Simulation summary

Task: estimate the DFT-r2SCAN result for NiPd<sub>2</sub>Te<sub>2</sub> in No. 72.
Answer: average volume per atom 18.7 Å³ per atom

Task: estimate the DFT-HSE06 result for oxygen replacing nitrogen (site 2 of 2) in In<sub>6</sub>N<sub>2</sub>P<sub>3</sub>As in No. 156 (1 in 8).
Answer: theoretical gap between the highest occupied and lowest unoccupied levels 0.000 eV

Q: What does HSEsol give for the (010) facet of Pd<sub>2</sub>CoHf<sub>6</sub> in No. 38 (13.7 Å film)?
A: The near-Fermi-level density of states (DOS, window half-width ≈ 0.2 eV) is 0.715 states/eV per atom.

Task: estimate the DFT-PBEsol result for carbon replacing nitrogen (site 2 of 3) in CrMg<sub>3</sub>N<sub>4</sub> in No. 31 (1 in 16).
Answer: substitution energy E<sub>sub</sub> 4.16 eV